DFT results

| Compound | Space group | Case | Functional | Remark | Result |
|---|---|---|---|---|---|
| β-Si3N4(0001) terminated with 6.0 NH2 and 6.0 NH groups per nm² | - | reaction N-HfCl3* + NH3 + NH3 → N-HfCl2(NH2)* + NH3·HCl (co-reactant's ligand exchange; following N-H* + HfCl4 → N-HfCl3* + HCl; the grafted Hf is bonded to one N and three NH2 of the surface), surface cell area 1.50 nm² | transition-state theory on r2SCAN+rVV10 | this method missed its lab check on barriers; the products lie above the transition state | log10 of the rate constant of crossing the barrier in s⁻¹ (from the adsorbed state, 100 °C) 2.2; log10 of the rate constant of crossing the barrier in s⁻¹ (from the adsorbed state, 200 °C) 3.9; log10 of the rate constant of crossing the barrier in s⁻¹ (from the adsorbed state, 300 °C) 5.0; log10 of the rate constant of crossing the barrier in s⁻¹ (from the adsorbed state, 400 °C) 5.8 |
| wurtzite aluminum nitride | - | Fe interstitial (Fe_i), 1 × 10^20 defects per cm^3, each with charge +1 and 3 unpaired electrons, no scattering by free carriers, mean over crystal directions | PBEsol (partly with r2SCAN force constants) + T-matrix and Boltzmann transport | the same calculation in r2SCAN missed its lab check on dopants that give free carriers; the defect's scattering is probably a little low; leaves out scattering by the defect's spin or reorientation | reduction of the lattice thermal conductivity at 300 K 58 %; added thermal resistivity at 300 K 4.5 m K/kW |
| h-BN-like Al0.67Sc0.33N with 2.08% La substitution on the cation sublattice, layers constrained to be planar | - | stress-free, Al31Sc16LaN48 SQS supercell, one configuration | r2SCAN+rVV10 | - | effective coordination number of Al 4.5; mean bond length of Al 1.979 Å; effective coordination number of Sc 4.8; mean bond length of Sc 2.114 Å; effective coordination number of La 4.9; mean bond length of La 2.324 Å |
| amorphous HfO2 between Ru(0001) electrodes | - | Hf atom (bonded to 6 O at 2.01 to 2.23 Å; 3.1 Å into the amorphous HfO2 from the electrode's outer plane) in a stack | r2SCAN ΔSCF | atoms' shifts narrowly missed their lab check; one small model of the interface; the stack has a lower, rebuilt form; the oxide's binding energies are probably too high | difference of the Hf 4f binding energy from that of gaseous HfF4 (the solid's counted from the Fermi level, and the gas's from the vacuum level) -9.02 eV |
| hydroxylated α-Al2O3(0001) with a bridging OH density of 15.3 nm⁻² | - | band of the Mo-O stretch of O bonded to Al and Mo (one mode per cell) at the reacting site after the step O-H* + MoF6 → O-MoF5* + HF, 1.4 nm² supercell | DFT (PBEsol) | the product may have lower forms | mean length of the stretching bonds 1.763 Å |
| aqueous-phase reaction of F⁻ with SiH(OH)2-SiH3 (Si cluster model) that breaks the Si-Si bond | - | explicit solvation by 3 further H2O, 1 mol dm⁻³ etchant, by an associative mechanism | ωB97M-V/SMD//B3LYP-D4 | this method missed its lab check | Gibbs energy of the reactant complex relative to the separated reactants (25 °C) 14.9 kJ/mol; Gibbs energy of the first transition state relative to the separated reactants (Si-F forms, 25 °C) 33.7 kJ/mol; Gibbs energy of the intermediate relative to the separated reactants (adduct, 25 °C) 27.9 kJ/mol; Gibbs energy of the second transition state relative to the separated reactants (Si-Si breaks and H transfer, 25 °C) 41.2 kJ/mol; Gibbs energy of the product complex relative to the separated reactants (25 °C) -90.5 kJ/mol |
| (111) surface of TiN with a full oxygen overlayer where the next nitrogen layer would lie and hydrogen on every third oxygen atom | - | F atom (in F2N; bonded to N; accepting an H bond from O) of reacted NF3 (split into F2N (on Ti) and F (on Ti)), surface coverage 1.08 nm⁻² | PBEsol ΔSCF on r2SCAN+rVV10 geometries | not checked against measurements; an idealized termination; other products may be lower | core-level F 1s binding-energy shift (relative to F bonded to N in gaseous NF3, after adding the adsorbate-free surface's work function) -4.80 eV |
| polar orthorhombic (Pca21) Hf0.5Zr0.5O2 with Ga on 6.25% of the cation sites and F on 3.12% of the anion sites | - | stress-free, one quasi-random Hf15Zr15Ga2O62F2 cell, uniform polarization reversal with oxygen crossing the cation planes, through Pbcm | DFT (PBEsol) | not checked against measurements | switching barrier 136.8 meV per formula unit; energy of the reversed state relative to the start, with the dopants left in place -0.4 meV per formula unit; spontaneous polarization (half the charge switched along c) 70.1 μC/cm² |
| titanium disilicide | Fddd | bound F–vacancy pair, with the vacancy on the Ti site, | PBEsol on rescaled r2SCAN geometries | not checked against measurements | log10 of the vacancies per host atom needed to trap half of the F (100 °C) -26.4; log10 of the vacancies per host atom needed to trap half of the F (400 °C) -14.8; log10 of the vacancies per host atom needed to trap half of the F (800 °C) -9.5 |
| alpha-gallium nitride | - | Cl dopant on a N site (Cl_N), Δμ_i = 0 for all elements, relative to the elemental phases | rev-vdW-DF2 with HSE06 band edges | not converged with the cell's size; not checked against measurements | formation energy with Fermi level in mid gap 1.42 eV; most stable charge with Fermi level in mid gap 2 e |
| MoSi2 | I4/mmm | cleavage on the (110) plane, C11b structure | r2SCAN meta-GGA | this method missed its lab check; leaves out plastic flow and lattice trapping | Griffith mode-I fracture toughness (lowest over the crack front's directions) 1.40 MPa m^0.5; Griffith mode-I fracture toughness (highest over the crack front's directions) 1.48 MPa m^0.5 |
| Y5Si3C | P63/mcm | r2SCAN structure | HSE06 hybrid DFT | - | mean Fermi velocity 2.76 ×10⁵ m/s |
| gaseous GaMe2(NMe2) | - | name: (dimethylamido)dimethylgallium | ωB97M-V//ωB97X-D3(BJ) | - | change in the cation's energy on relaxing from the neutral's geometry -0.44 eV |
| a Si dangling bond (backed by two Ge and one Si) with added S near the interface of HfO2/SiO2 on Si0.75Ge0.25(001) strained to Si | - | 0.6 Å into the Si0.75Ge0.25 from interface 4, the lower (001) face of Si0.75Ge0.25 against SiO2 | r2SCAN meta-GGA | one site in one model; the site was built around H, so may be tight; a lower structure may be missing; the passivant also bonds to other atoms; not checked against measurements | passivation reaction energy (negative if exothermic) exchanging atoms with orthorhombic S8 (Fermi level at mid-gap of Si0.75Ge0.25) -1.00 eV; passivation reaction energy (negative if exothermic) from H2S, releasing H2 (Fermi level at mid-gap of Si0.75Ge0.25) -0.72 eV |
| indium gallium zinc oxide | R3m | Mg interstitial (Mg_i) | DD-RSH-CAM | a further charge may be stable; a lower state may be missing; this method missed its lab check | highest stable charge 2 e; lowest stable charge 0.00 e |
| Ru(DMPD)2/O2 thermal ALD process for Ru on Ru(0001) | - | doses: 10 Pa for 2 s then 100 Pa for 10 s, with 5 s purges, dmpd: 2,4-dimethylpentadienyl | a mean-field microkinetic model on r2SCAN+rVV10//rev-vdW-DF2 (worse than guessing on published processes) | this model missed its lab check; the model has no sink for the precursor's carbon, so any that stays limits growth; no sign that the precursor is stable | highest temperature of the ALD window (scanned from 50 to 400 °C) 400 °C |
| bcc Mo(110) / 6 atomic planes of Ta-terminated anti-CdI2-type Ta2N(0001) / bcc Mo(110) junction | - | listed bottom to top, 9:8:9 surface-cell match, strain ≤ 2.5%, close-packed rows parallel | r2SCAN meta-GGA | an idealized interface | net Bader charge per area of the lower Mo -1.8 e/nm²; net Bader charge per area of the Ta2N 3.6 e/nm²; net Bader charge per area of the upper Mo -1.8 e/nm² |
| TaSi2 | P6222 | Cu on Ta's site | DFT (PBEsol) | not checked against measurements | formation energy relative to that of Cu's most stable site (extreme Ta-rich limit, where a native defect costs no energy) 4.35 eV; formation energy relative to that of Cu's most stable site (extreme Si-rich limit, where a native defect costs no energy) 0.00 eV; formation energy relative to that of Cu's most stable site (chemical potentials midway between their two extremes) 1.24 eV |
| 4H-silicon carbide | - | pair made of a C antisite on the Si site and a Mg dopant on a Si site (C_Si–Mg_Si), 4H polytype, charge 0, C1 but nearly Cs symmetry, local vibrational mode: the 4th highest of 4, mostly of atoms other than the defect's C, in a phonon gap | r2SCAN meta-GGA | its lab check passed, but had no case like this; the ground state's spin is unsure | isotope shift of the harmonic wavenumber (¹³C in place of ¹²C at the defect's C) -1.2 cm-1 |
| gas-phase reaction AlMe2(OiPr) + HF → AlMeF(OiPr) + CH4 | - | - | transition-state theory on PBE0-D3(BJ) | not checked against measurements; the reactants first form a complex; the barrier from the reactants' complex may be much higher | log10 of the rate per molecule in s⁻¹ under 100 Pa of the co-reactant (200 °C) 5.0; log10 of the rate per molecule in s⁻¹ under 100 Pa of the co-reactant (300 °C) 4.6; log10 of the rate per molecule in s⁻¹ under 100 Pa of the co-reactant (400 °C) 4.3 |
| amorphous HfO2 with 6.7 OH per nm² | - | reaction [C2H3O2]* + Hf(MeCp)2Me(OMe) → Me* + [C2H3O2]Hf(MeCp)2(OMe)* (Hf(MeCp)2Me(OMe) = methoxo(methyl)bis(methylcyclopentadienyl)hafnium) at a full inhibitor layer of acetic acid (bound by AcOH + OH* → C2H3O2* + H2O; 6.7 per nm²), 1.19 nm² cell, gas at 10 Pa | transition-state theory on rev-vdW-DF2//r2SCAN+rVV10 | not checked against measurements; one patch of a glass that a learned potential made; other bonds change too; with estimated vibrations | Arrhenius activation energy of the reaction from the adsorbed state (250 °C) 2.00 eV; log10 of the rate constant of the reaction from the adsorbed state in s⁻¹ (250 °C) -8.4; log10 of the reverse rate constant in s⁻¹ (250 °C) 10.9; log10 of the forward rate per site in s⁻¹, ignoring the reverse reaction (250 °C) -16.7 |
| the gas-phase dissociation YCp2⁺ → YCp + Cp⁺ | - | - | ωB97M-V//ωB97X-D3(BJ) | not checked against measurements; a ground state's spin is unsure | dissociation energy at 0 K 7.74 eV |
| gas-phase reaction ReF5 → ReF4 + F | - | - | a collision-limit estimate on PBE0-D3(BJ) | not checked against measurements | log10 of an upper bound on the high-pressure rate constant in s⁻¹ (200 °C) -24.5; log10 of an upper bound on the high-pressure rate constant in s⁻¹ (300 °C) -17.3; log10 of an upper bound on the high-pressure rate constant in s⁻¹ (400 °C) -12.3 |
| gas-phase dissociative electron attachment e⁻ + Si(tBu)Cl2 → SiCl2⁻ + tBu | - | - | ωB97M-V//ωB97X-D3(BJ) | not checked against measurements | thermochemical threshold energy at 0 K 0.47 eV |
| amorphous In-Ga-Zn oxide (In:Ga:Zn = 2:1:3) | - | O atom (neighbours Ga at 1.88 Å (which has 4 O), Zn at 1.98 Å (4 O), Zn at 2.12 Å (3 O), In at 2.29 Å (6 O); 2.55 Å from the defect) at an O vacancy holding two H (charge 0; as two H on metals; the missing O was bonded to 1 In, 1 Ga and 2 Zn; nearest metals Ga at 1.9 Å, Zn at 2.1 Å, Zn at 2.1 Å, In at 2.4 Å and Zn at 3.3 Å) | LAK ΔSCF on r2SCAN geometries | not checked against measurements; a learned potential made the glass | core-level O 1s binding-energy shift (relative to its element's mean in the defect-free film) 0.40 eV |
| wurtzite AlN with 16.7% Zn and 16.7% Si on the cation sublattice | - | (0001)-oriented film at +2% biaxial strain, single Al32Zn8Si8N48 special quasirandom structure | r2SCAN+rVV10 | - | effective coordination number of Al 3.9; mean bond length of Al 1.900 Å; effective coordination number of Zn 3.8; mean bond length of Zn 2.029 Å; effective coordination number of Si 3.9; mean bond length of Si 1.780 Å |
| clean RuO2(110) | - | etch step Cl2(g) → 2 Cl (each on 1 Ru) (Cl2 breaking its Cl-Cl bond), surface unit cell of 1.18 nm² | RPBE//r2SCAN+rVV10 | not checked against measurements; its electronic state is in doubt; r2SCAN+rVV10's magnetism here may be an artefact | reaction energy (from the separated reactants to the product) -1.90 eV |
| amorphous In-Ga-Zn-O (In:Ga:Zn = 1:3:2) | - | Ga atom (bonded to 4 O; 2.97 Å from the defect) at interstitial H (charge -1; as H on metal; nearest metals Ga at 1.5 Å, Zn at 2.5 Å, In at 2.5 Å, Ga at 3.0 Å and Zn at 3.4 Å) | r2SCAN meta-GGA | such values missed their lab check; a learned potential made the glass; usually not the lowest form at this charge | quadrupole coupling C_Q of ⁷¹Ga -19.1 MHz; field-gradient asymmetry η 0.69 |
| amorphous In-Ga-Zn-O (In:Ga:Zn = 2:3:1) | - | In atom (neighbours O at 2.10, 2.15, 2.18, 2.18, 2.25 and 2.39 Å; nearest metal Ga at 3.07 Å; 4.1 Å from the defect) at an O vacancy holding one H (charge 0; as H on metal; the missing O was bonded to 1 In and 2 Ga; nearest metals In at 2.0 Å, Zn at 2.2 Å, In at 3.1 Å, Ga at 3.2 Å and Ga at 3.2 Å) | LAK on r2SCAN geometries | not checked against measurements; a learned potential made the glass; the isotropic part lacks core polarization; this form is never the stable one in HSE06 | isotropic ¹¹⁵In hyperfine coupling 205 MHz; principal ¹¹⁵In hyperfine value (smallest in size) 199 MHz; principal ¹¹⁵In hyperfine value (middle in size) 200 MHz; principal ¹¹⁵In hyperfine value (largest in size) 215 MHz |
| zinc-blende gallium arsenide | - | H interstitial (H_i), charge 0, spin 1/2, about C3v symmetry, nucleus: As with 4 Ga at 2.43 to 2.45 Å, 4.58 Å from the atom with the most spin, mean of 3 alike | HSE06 hybrid DFT | this charge is never the stable one; the isotropic part lacks core polarization; in a test radical the isotropic part was over 25% off the all-electron value | isotropic ⁷⁵As hyperfine coupling a 43.5 MHz; axial ⁷⁵As hyperfine coupling b (A∥ = a + 2b) 7.74 MHz |
| isolated slab with 5 metal-atom layers built from bulk ferroelectric Pca21 ZrO2 in the (111) orientation | - | P ∥ c, 4 H2O(ads) per face and 1 H⁺ transferred (+ face → − face) per 46 Å² cell | r2SCAN+rVV10 | not checked against measurements | surface energy (mean of both faces, relative to the crystal and free H2O at 0 K) -0.32 J/m2; energy relative to the bulk monoclinic (P21/c) phase and free H2O at 0 K -56.4 meV per cation; energy of the crystal that it was cut from relative to the bulk monoclinic (P21/c) phase 34.8 meV per cation; energy change from the bare film (per cell, taking up H2O, negative if favorable) -10.898 eV |
| Ru(PF3)2 adsorbed on Al-terminated RuAl(100) | - | - | rev-vdW-DF2 | - | shortest bond from adsorbate Ru to surface Al 2.55 Å; shortest bond from adsorbate Ru to surface Ru 2.99 Å; shortest bond from adsorbate P to surface Al 2.93 Å; Ru-P bond length within the adsorbate 2.19 Å; longest F-P bond length within the adsorbate 1.61 Å |